First-principles data

## gas-phase DEA reaction ZnCl2 + e⁻ → ZnCl + Cl⁻
ωB97M-V//ωB97X-D3(BJ) results
remark: not checked against measurements
thermodynamic threshold (T = 0 K): 0.82 eV